alpha-cristobalite SiO<sub>2</sub> (101) surface, single silanol coverage 4.9 /nm², reaction O-Co(iPr-amd)* + NH3 → O-Co(NH2)* + HiPr-amd (co-reactant's ligand exchange; following O-H* + Co(iPr-amd)2 → O-Co(iPr-amd)* + HiPr-amd; the grafted Co is bonded to one O and one OH of the surface; iPr-amd = N,N'-diisopropylacetamidinato), in-plane supercell area 1.63 nm² / HSE06-D3(BJ)//r²SCAN+rVV10 (remark: not checked against measurements; the reference surface isn't in its lowest form; the reference surface relaxed to a lower form) / ΔE<sub>ads</sub> before reaction (negative if bound) -0.98 eV / reaction energy from separated reactants to separated products 1.17 eV / overall reaction energy at the best site found, separated reactants to separated products 0.87 eV / E<sub>rxn</sub> with the gaseous product still adsorbed, relative to the separated reactants -0.48 eV / ΔE<sub>des</sub> of the gaseous product 1.65 eV
amorphous Si3N4 with 4.3 NH2 and 4.3 NH per nm², reaction NH2* + H2O2 → OOH* + NH3 (surface group's replacement), 1.16 nm² cell / HSE06-D3(BJ)//r²SCAN+rVV10 (remark: not checked against measurements; one patch of a glass that a learned potential made) / pre-reaction adsorption energy (negative = energetically favorable) -0.99 eV / reaction energy ΔE at the best site sampled, with reactants and products at infinite separation -0.63 eV
H-Ge(100) surface (2×1, 1 H on each dimer atom), etch step (*Ge)2(*GeH)Ge• + CF4(g) → (*Ge)2(*GeH)GeF + CF3(g) (the dangling bond taking F from CF4), A<sub>cell</sub> = 1.28 nm² / HSE06-D3(BJ)//r²SCAN+rVV10 with a ωB97M-V cluster correction (remark: not checked against measurements) / energy of adsorption before reaction (negative = favourable) -0.16 eV / reaction energy from separated reactants to separated products 0.82 eV / energy of reaction from infinitely separated reactants to surface-bound products prior to desorption 0.67 eV / E<sub>des</sub> of the gaseous product 0.15 eV
clean amorphous Al<sub>2</sub>O<sub>3</sub> surface, ligand transfer O* + NbCl5 → O-NbCl4* + Cl*, which hands Cl to a top Al atom (originally bonded to 3 O), 1.11 nm² slab cell / RPBE//r²SCAN+rVV10 (remark: not checked against measurements; a ligand has nearly transferred in the adsorbed state; one patch of a glass that a learned potential made) / adsorption energy of the reactant in the initial state, negative when bound -1.28 eV